r2SCAN + spin-orbit coupling gives p-type conduction in LiSbSr (Pnma, orthorhombic) (remark: The undoped crystal's own electrons and holes change the coefficient by 10 μV/K or more up to 10¹⁸ per cm³ at 900 K, and the second set's often at heavier doping and lower temperature too. Those values hang on the gap, and on giving electrons and holes the same relaxation time. r2SCAN usually makes a gap too narrow. HSE06 gives these bands a gap of 1.01 eV) a thermopower at 300 K for a doping level of 1e+18 cm⁻³ of 348 μV K⁻¹, a thermopower at 300 K for a doping level of 1e+19 cm⁻³ of 170 μV K⁻¹ and a thermopower at 300 K for a doping level of 1e+20 cm⁻³ of 71 μV K⁻¹.
HSE06 + spin-orbit coupling gives conduction electrons in AlGaO<sub>3</sub> (R32, rhombohedral) a thermopower at 300 K for a doping level of 1e+18 cm⁻³ of -353 μV K⁻¹, a thermopower at 300 K for a doping level of 1e+19 cm⁻³ of -168 μV K⁻¹ and a thermopower at 300 K for a doping level of 1e+20 cm⁻³ of -48 μV K⁻¹.
HSE gives electrons in TlErSe2 (R-3m) a thermopower at 300 K for a doping level of 1e+18 cm⁻³ of -596 μV K⁻¹, a thermopower at 300 K for a doping level of 1e+19 cm⁻³ of -398 μV K⁻¹, a thermopower at 300 K for a doping level of 1e+20 cm⁻³ of -204 μV K⁻¹ and a thermopower at 300 K for a doping level of 1e+21 cm⁻³ of -65 μV K⁻¹.
r2SCAN + spin-orbit coupling gives electrons in SrO2 (Pnma) a thermopower at 300 K for a doping level of 1e+18 cm⁻³ of -567 μV K⁻¹, a thermopower at 300 K for a doping level of 1e+19 cm⁻³ of -370 μV K⁻¹, a thermopower at 300 K for a doping level of 1e+20 cm⁻³ of -185 μV K⁻¹ and a thermopower at 300 K for a doping level of 1e+21 cm⁻³ of -59 μV K⁻¹.